Simulation summary

Q: What does PBEsol+DMFT give for a Zr atom occupying a Ti lattice site (next to 8 Rh and 4 Ti) in Ti3Rh2Au in P4/mmm, No. 123 (1 in 12)?
A: The largest paramagnetic-state d-shell local moment at long times is 0.343 μ_B and the max. instantaneous d moment is 1.652 μ_B.

Q: What does HISS give for an As atom occupying a S lattice site (site 4 of 4) in a sheet of WMo4S4Se6 (25% As) (remark: doubtful: the run may have ended in a false, metastable or unconverged electronic or spin state)?
A: The calculated maximum gap around the Fermi energy is 1.062 eV, the total magnetization of the cell is 0.500 μ_B and the maximum site-projected spin moment is 0.130 μ_B.

Q: What does AM05 give for Nb2Pd(101) in I4/mcm, No. 140 (4.0 Å film)?
A: The average DOS within approximately ±0.2 eV of the Fermi level is 0.900 states/eV per atom.

Task: estimate the r2SCAN+SOC result for the (110) surface of Zr3In2Al in P4/mmm (6.5 Å film) (remark: doubtful: it includes the strain energy of another functional's geometry).
Answer: specific surface energy 1.44 J m-2

Task: estimate the PBEsol+DMFT result for Hf substituting for Sr in cubic perovskite SrFeO3 in Pm-3m (1 in 7).
Answer: largest paramagnetic-state d-shell local moment at long times 4.163 μ_B and max. instantaneous d moment 4.265 μ_B

Task: estimate the HSE12s result for the (110) surface of LaOH in F-43m (9.9 Å film).
Answer: calculated Eg (direct) 4.288 eV

Task: estimate the DFT (PBEsol) result for Cu4Zn2SiGeS4Te4 in Amm2, No. 38.
Answer: average volume per atom 21.9 Å³/atom

Q: What does HSEsol give for an In atom occupying a Sn lattice site (site 2 of 3) in SnGe in P-1, No. 2 (1 in 12)?
A: The average DOS within approximately ±0.4 eV of the Fermi level is 0.160 states/eV per atom.

Task: estimate the hybrid DFT (HSE06) result for CaCoMnGe2(100) in I-4m2, No. 119 (7.9 Å film) (remark: doubtful).
Answer: work function 3.91 eV

Task: estimate the DFT (r2SCAN) result for L12 TiRh3.
Answer: average DOS within approximately ±0.4 eV of the Fermi level 0.831 states/eV per atom

Task: estimate the rev-vdW-DF2 result for a P atom occupying a Si lattice site (site 4 of 4) in TiSi4C5 in Cm, No. 8 (1 in 12) (remark: doubtful: it includes the strain energy of another functional's geometry).
Answer: substitutional energy 1.08 eV

Q: What does DFT (PBEsol) give for UPt(001) in Cmcm, No. 63 (7.9 Å film)?
A: The work function is 3.78 eV.

Q: What does r2SCAN+rVV10 give for Sc3ZrGa12 in P4/mmm?
A: The average DOS within approximately ±0.4 eV of the Fermi level is 0.337 states/eV per atom.

Task: estimate the DFT (r2SCAN) result for the (001) surface of Bi2SO6 in C2/c (15.6 Å film).
Answer: calculated Eg (direct) 3.705 eV

Q: What does HSE03 give for a Bi atom occupying an As lattice site (site 1 of 2) in Sc4As3Te in P63/mmc, No. 194 (16.7% Bi)?
A: The average DOS within approximately ±0.4 eV of the Fermi level is 0.310 states/eV per atom.

Task: estimate the DFT (r2SCAN) result for Sc8Te in P-62m, No. 189.
Answer: unit-cell edge length a 8.477 angstrom and unit cell dimension c 3.538 angstrom

Task: estimate the hybrid DFT (HSE06) result for Be2Zn4SSe5 in P3m1, No. 156.
Answer: unit-cell edge length a 3.870 angstrom and unit cell dimension c 19.03 angstrom

Task: estimate the hybrid DFT (HSE06) result for a neutral Nb-on-Ag antisite in NbCo4Ag in F-43m, No. 216 (24-atom cell, from the pure elements) (remark: doubtful: it includes the strain energy of another functional's geometry).
Answer: E_f -1.58 eV

Task: estimate the hybrid DFT (HSE06) result for CoNiInSb(100) in P21, No. 4 (19.4 Å film).
Answer: average DOS within approximately ±0.2 eV of the Fermi level 0.357 states/eV per atom

Task: estimate the PET-OMat-S (machine-learned potential) result for an Ag atom occupying a Cu lattice site (site 2 of 3) in TiCuAl in Amm2, No. 38 (1 in 12).
Answer: substitutional energy 0.64 eV

Q: What does MEAM (force field) give for Fe8Co6MnNi in Fmmm, No. 69?
A: The average volume per atom is 11.7 Å³/atom.

Q: What does r2SCAN+D3(BJ)-ATM give for V5Al3(100) in I4/mmm, No. 139 (5.5 Å film)?
A: The average DOS within approximately ±0.2 eV of the Fermi level is 0.874 states/eV per atom.

Task: estimate the GLLB-SC result for HfSnPtS6 in Cm, No. 8.
Answer: harmonic mean of the directional hole effective masses 1.213 m₀

Q: What does hybrid DFT (HSE06) give for a neutral Si vacancy defect (site 2 of 4) in Ge5Si2 in Cm, No. 8 (42-atom cell)?
A: The calculated maximum gap around the Fermi energy is 0.352 eV and the calculated energy of the lowest unoccupied state relative to the highest occupied state is 0.000 eV.

Task: estimate the rev-vdW-DF2 result for a Na atom occupying a Ca lattice site (8-fold site) in Ca2Ir2GaSi in P4mm, No. 99 (1 in 8) (remark: doubtful: it includes the strain energy of another functional's geometry).
Answer: substitutional energy 1.10 eV

Task: estimate the DFT (r2SCAN) result for a S atom occupying an I lattice site in Rb3OI in Pm-3m, No. 221 (1 in 8).
Answer: unit-cell edge length a 5.537 angstrom, average of the 12 shortest interatomic distances from the doping site 3.696 angstrom and change in cell volume per atom -2.083 %

Q: What does HISS give for a W atom occupying a Hf lattice site in Hf4Co7Ge6 in Im-3m, No. 229 (1 in 8) (remark: doubtful: the cells may be in different spin or electronic states, so their differences needn't come from the stated change)?
A: The average DOS within approximately ±0.4 eV of the Fermi level is 0.203 states/eV per atom.

Q: What does BLYP give for BaPdO3 in P63mc?
A: The C44 is 9.88 GPa and the isotropic Poisson ratio (VRH) is 0.330.

Task: estimate the PET-OMat-S (machine-learned potential) result for Hf2Ti3CN4(110) in I4mm, No. 107 (6.5 Å film).
Answer: specific surface energy 1.19 J m-2

Q: What does rev-vdW-DF2 give for Nb substituting for Sn (next to 2 S and 4 Te) in TiSn3S4Te4 in C2 (1 in 6)?
A: The average DOS within approximately ±0.4 eV of the Fermi level is 0.388 states/eV per atom.

Q: What does hybrid DFT (HSE06) give for Ba2PdSe(11-20) in R-3m, No. 166 (9.1 Å film)?
A: The ionization potential (IP) is 3.29 eV.

Q: What does hybrid DFT (HSE06) give for a neutral Cr vacancy defect in Ti4CrN5 in R-3m, No. 166 (40-atom cell)?
A: The total magnetization of the cell is 7.213 μ_B and the maximum site-projected spin moment is 2.369 μ_B.